Computed values

compound  symmetry  case  theory  remark  result
monoclinic hafnium oxide  -  nickel on the hafnium site (NiHf), total spin moment of 2 μB in the -2 charge state and 1 μB in the -3 charge state  r2SCAN meta-GGA  -  total mass-weighted distortion ΔQ (-2/-3) 7.95 amu^½ Å; largest single-atom relaxation between charge states -2 and -3 0.94 Å
O vacancy near the interface of monoclinic-phase HfO2(001) on an amorphous SiO2 layer  -  interface 1 + 3.4 Å into m-HfO2, 3 hafnium neighbours  HSE06 hybrid DFT  one site in one model; the defect moves or rebonds away from this site; this method missed its lab check; includes rebonding  mass-weighted distortion ΔQ (+2/0) 12.4 amu^½ Å
ZB gallium arsenide  -  chromium on the gallium site (CrGa), total spin moment of 2 μB in the +1 charge state and 3 μB in the 0 charge state  HSE06 hybrid DFT  may be a broken-symmetry spin state  total mass-weighted distortion ΔQ (+1/0) 2.68 amu^½ Å; largest single-atom relaxation between charge states +1 and 0 0.14 Å
wurtzite AlN  P63mc  Zn on Al's site, net spin 1 μB at charge 0 and 0 μB at charge -1  r2SCAN meta-GGA  -  total mass-weighted distortion ΔQ (0/-1) 1.07 amu^½ Å; largest single-atom relaxation between charge states 0 and -1 0.10 Å
monoclinic zirconia  P21/c  aluminum on the zirconium site (AlZr), total spin moment of 2 μB in the +1 charge state and 1 μB in the 0 charge state  HSE06 hybrid DFT  the same atoms are lower as another defect  total mass-weighted distortion ΔQ (+1/0) 2.33 amu^½ Å; largest single-atom relaxation between charge states +1 and 0 0.13 Å
4H-SiC  P63mc  vacancy of Si next to a vacancy of Si, on the quasi-cubic site of Si and the quasi-cubic site of Si, net spin 3 μB at charge -1 and 4 μB at charge -2  HSE06 hybrid DFT  the same atoms are lower as another defect; the spin is unsure; the pair isn't bound at some charges  total mass-weighted distortion ΔQ (-1/-2) 3.49 amu^½ Å; largest single-atom relaxation between charge states -1 and -2 0.47 Å
wurtzite GaN  P63mc  Mn on Ga's site next to a vacancy of Ga, net spin 1 μB at charge +2 and 2 μB at charge +1  HISS  the spin is unsure; may be a broken-symmetry spin state  total mass-weighted distortion ΔQ (+2/+1) 1.97 amu^½ Å; largest single-atom relaxation between charge states +2 and +1 0.16 Å
an O vacancy near the interface of Al2O3 on GaN(0001)  -  1.7 Å into the amorphous Al2O3 from interface 2, the N face, (000-1), of GaN against Al2O3, at a site bonded to 3 Al  HSE06 hybrid DFT  one site in one model; the defect moves or rebonds away from this site; a lower structure may be missing; this method missed its lab check; includes rebonding  mass-weighted distortion ΔQ (+2/0) 8.4 amu^½ Å
InGaZnO4  P2/m  vacancy of In next to a vacancy of O, with its cations ordered, on the In site with 6 O neighbours at a mean 2.19 Å and the O site with 3 In + 1 Zn neighbours at a mean 2.12 Å, net spin 1 μB at charge +2 and 2 μB at charge +1, in a metastable form at charge +1  DD-r2SCAN  one charge is never the lowest (negative U)  total mass-weighted distortion ΔQ (+2/+1) 4.77 amu^½ Å; largest single-atom relaxation between charge states +2 and +1 0.28 Å
near-interface oxygen vacancy in a-Al2O3/a-SiO2  -  distance to interface 1 = 3.7 Å, in a-Al2O3, Al coordination number 3  HSE06 hybrid DFT  one site in one model; includes a wider rearrangement of the stack; not converged with the cell's size; a lower structure may be missing; this method missed its lab check; includes rebonding  mass-weighted distortion ΔQ (+2/0) 18.5 amu^½ Å
low quartz (silica)  -  missing silicon atom (VSi), spin state with total moment 0 μB for defect charge 0 and 1 μB for defect charge -1, metastable form of the defect at charge 0  r2SCAN meta-GGA  may be a broken-symmetry spin state; one charge is never the lowest (negative U)  total mass-weighted distortion ΔQ (0/-1) 6.19 amu^½ Å; largest single-atom relaxation between charge states 0 and -1 0.49 Å
alpha-alumina  -  iridium on the aluminum site (IrAl), total spin moment of 1 μB in the -3 charge state and 0 μB in the -4 charge state  HSE06 hybrid DFT  one charge is never the lowest (negative U); an unsure charge correction  total mass-weighted distortion ΔQ (-3/-4) 8.52 amu^½ Å; largest single-atom relaxation between charge states -3 and -4 0.98 Å
monoclinic gallium oxide  -  tellurium on the oxygen site (TeO), O site with 3 Ga ligands, mean bond length 1.91 Å, net spin moment 1 μB when the charge is +5 and 0 μB when it is +4  HSE06 hybrid DFT  it has rearranged away from the named sites; one charge is never the lowest (negative U); the same atoms are lower as another defect; an unsure charge correction  total mass-weighted distortion ΔQ (+5/+4) 4.37 amu^½ Å; largest single-atom relaxation between charge states +5 and +4 0.31 Å
zinc-blende Si0.5Ge0.5  -  missing silicon atom paired with carbon on the silicon site (VSi–CSi), alloy with ordered site occupancy, spin-only moment 1 μ_B at charge state -1, 0 μ_B at charge state -2  r2SCAN meta-GGA  the spin is unsure; the same atoms are lower as another defect  total mass-weighted distortion ΔQ (-1/-2) 2.19 amu^½ Å; largest single-atom relaxation between charge states -1 and -2 0.14 Å
c-silicon  -  monovacancy paired with indium on a lattice site (VSi–InSi), total spin moment of 2 μB in the -1 charge state and 1 μB in the -2 charge state  r2SCAN meta-GGA  it has rearranged away from the named sites; the spin is unsure; one charge would lose its carrier to a band  total mass-weighted distortion ΔQ (-1/-2) 0.50 amu^½ Å; largest single-atom relaxation between charge states -1 and -2 0.03 Å
HfZrO4  Pc  Pt on Hf's site, net spin 1 μB at charge -3 and 0 μB at charge -4  HSE06 hybrid DFT  it has rearranged away from the named sites; one charge is never the lowest (negative U)  total mass-weighted distortion ΔQ (-3/-4) 12.97 amu^½ Å; largest single-atom relaxation between charge states -3 and -4 0.84 Å
cubic diamond (carbon)  -  fluorine on a lattice site (FC), total spin moment of 0 μB in the +1 charge state and 1 μB in the 0 charge state  HSE06 hybrid DFT  -  total mass-weighted distortion ΔQ (+1/0) 0.72 amu^½ Å; largest single-atom relaxation between charge states +1 and 0 0.15 Å
beta-Si3N4  P63/m  Mg on Si's site next to a vacancy of N, on the N site with 3 Si neighbours at a mean 1.74 Å, net spin 1 μB at charge -2 and 0 μB at charge -3  HISS  the pair isn't bound at some charges  total mass-weighted distortion ΔQ (-2/-3) 1.42 amu^½ Å; largest single-atom relaxation between charge states -2 and -3 0.12 Å
V_Si near the SiO2/Si(001) interface, model 3  -  3.3 Å on the Si side of interface 2, site bonded to 4 Si atoms  HSE06 hybrid DFT  one site in one model; one charge is only metastable; the defect moves or rebonds away from this site; a nearby site is lower; this method missed its lab check  mass-weighted distortion ΔQ (+2/+1) 2.3 amu^½ Å
bixbyite yttrium oxide  -  missing oxygen atom (VO), total spin moment of 1 μB in the +1 charge state and 0 μB in the 0 charge state  r2SCAN meta-GGA  -  total mass-weighted distortion ΔQ (+1/0) 1.66 amu^½ Å; largest single-atom relaxation between charge states +1 and 0 0.08 Å
molybdenite (molybdenum disulfide)  P63/mmc  missing molybdenum atom (VMo), total spin moment of 1 μB in the -1 charge state and 0 μB in the -2 charge state  HISS  the spin is unsure; an unsure charge correction  total mass-weighted distortion ΔQ (-1/-2) 0.55 amu^½ Å; largest single-atom relaxation between charge states -1 and -2 0.02 Å
interstitial H near the interface of amorphous Al2O3 on amorphous InGa3Zn2O8  -  1.9 Å into the amorphous Al2O3 from interface 1, bonded to 1 O at charge +1, bonded to 1 Ga at charge -1  HSE06 hybrid DFT  one site in one model; one charge is only metastable; its depth differs with its charge; this method missed its lab check; includes rebonding  mass-weighted distortion ΔQ (+1/-1) 10.3 amu^½ Å
zinc-blende indium phosphide  F-43m  iron on the indium site (FeIn), total spin moment of 5 μB in the 0 charge state and 4 μB in the -1 charge state  HSE06 hybrid DFT  this level is far from its measurements  total mass-weighted distortion ΔQ (0/-1) 1.31 amu^½ Å; largest single-atom relaxation between charge states 0 and -1 0.04 Å
extra H atom at an interstitial site near the amorphous HfO2/amorphous In2O3 interface  -  0.9 Å deep in the amorphous HfO2 measured from interface #2, number of bonds: 1 to O for charge +1 e, 2 to In for charge -1 e  HSE06 hybrid DFT  one site in one model; one charge is only metastable; not converged with the cell's size; this method missed its lab check; includes rebonding  mass-weighted distortion ΔQ (+1/-1) 16.2 amu^½ Å